Mo(111) with adsorbed H2
functional: detailed balance with unit sticking on rev-vdW-DF2
remark: this method missed its lab check on binding energies
lg(k_des/s⁻¹) at T = 200 °C: 12.4
lg(k_des/s⁻¹) at T = 300 °C: 12.8
lg(k_des/s⁻¹) at T = 400 °C: 13.0

amorphous In-Ga-Zn-O (In:Ga:Zn = 5:1:3), O atom (neighbours Zn at 1.86 Å (which has 4 O), In at 2.12 Å (5 O), In at 2.20 Å (6 O), Zn at 2.28 Å (5 O)), melt-quench model no. 1, without defects, 1 eV smearing, energy calibration from the experimental ZnO peak position
functional: LAK with a full core hole on r²SCAN geometries
remark: not checked against measurements; a learned potential made the glass
O K-edge absorption cross section at the 1st of 3 peaks: 1.10 Mb
O K-edge XANES peak height (absolute cross section, 2nd of 3 peaks): 0.70 Mb
O K-edge NEXAFS cross section at the 3rd of 3 maxima: 0.52 Mb

the gas-phase dissociative ionization e⁻ + Rh(Me-amd) → Rh + Me-amd⁺ (rearranged) + 2 e⁻, Me-amd: N,N'-dimethylacetamidinato
functional: r²SCAN-D4//ωB97X-D3(BJ)
remark: not checked against measurements; a ground state's spin is unsure; an atom's spin-orbit lowering may be too small
thermodynamic threshold (T = 0 K): 11.07 eV

AlAs (aluminum arsenide) (space group F-43m, no. 216), [110] tensile deformation with full transverse and shear relaxation
functional: r2SCAN
ε_trans along [001] at ε_axial = +1%: -0.5 %
ε_trans along [001] at ε_axial = +2.5%: -1.2 %
ε_trans along [001] at ε_axial = +5%: -2.4 %
ε_trans along [001] at ε_axial = +7.5%: -3.8 %
ε_trans along [001] at ε_axial = +10%: -5.1 %
ε_trans along [001] at ε_axial = +12.5%: -6.6 %

amorphous In-Zn oxide (In:Zn = 1:3), Zn atom (bonded to 4 O at 1.97 to 2.04 Å), defect-free, quenched sample 1
functional: HSE06 on r²SCAN geometries
remark: such values missed their lab check; a learned potential made the glass; the sign means little, as η is near 1
⁶⁷Zn NMR quadrupolar coupling parameter C_Q: 14.2 MHz

Ti-Al compound TiAl3 (space group I4/mmm, no. 139), hydrogen interstitial migration, highest TS for 2D diffusion in the (001) plane, H coordination: 2 Al + 1 Ti
functional: r2SCAN
energy ħω of the lower of the two H modes transverse to the diffusion path (frozen lattice): 170 meV
higher vibrational energy ħω of H perpendicular to the migration path (host atoms fixed): 190 meV

a-Si3N4 with 4.3 NH2/nm² and 4.3 NH/nm², reaction N-H* + Si2Cl6 → N-Si(SiCl3)Cl2* + HCl, 10 Pa gas pressure, 1.16 nm² cell
functional: transition-state theory on HSE06-D3(BJ)//r²SCAN+rVV10
remark: r2SCAN+rVV10 missed its lab check on sticking probabilities; its edge-sharing tetrahedra may be unusually reactive; one patch of a glass that a learned potential made; the adsorbed by-product has given its proton to another atom; the slab has a lower form
base-10 logarithm of the reverse rate coefficient in s⁻¹ at 250 °C: 5.9

GaN (gallium nitride) (space group P63mc, no. 186), N-site H at an a-type TED, Burgers vector 1/3⟨11-20⟩, line along [0001], glide plane (1-100), core structure: 5/7 ring, one defect per 10.4 Å of line
functional: HSE06 on r²SCAN geometries
remark: the same calculation in r2SCAN missed its lab check in Si
defect–dislocation binding energy (>0 attractive), Fermi level 51% up the band gap, core charge 0, bulk charge +2: 4.33 eV
dislocation binding energy of the defect with charge 0, positive if attractive: 5.62 eV